Simulation summary

compound	case	theory	remark	result
AlN(10-10), with one NH2 on each top Al and one H on each top N	etch step *Al + *NH2 + HF(g) → *Al-F + NH3(g) (HF turning NH2 into NH3), 0.93 nm² cell	r2SCAN+rVV10	the saddle covers only a later part of the step	Al-F distance at the transition state (a bond that the reaction forms) 2.51 Å; N-H distance at the transition state (a bond that the reaction forms) 1.02 Å; scissile F–H bond length in the transition structure 1.74 Å; scissile N–Al bond length in the transition structure 1.99 Å
fluorinated α-Al2O3(0001), with 15.3 bridging F per nm²	etch step *AlF3 + HF(g) → *AlF3-F + H (on 1 O) (HF splitting its H-F bond), 1.37 nm² cell	r2SCAN+rVV10	-	Al-F distance at the transition state (a bond that the reaction forms) 1.83 Å; scissile F–H bond length in the transition structure 1.31 Å; TS imaginary frequency (lower bound) 1069 cm⁻¹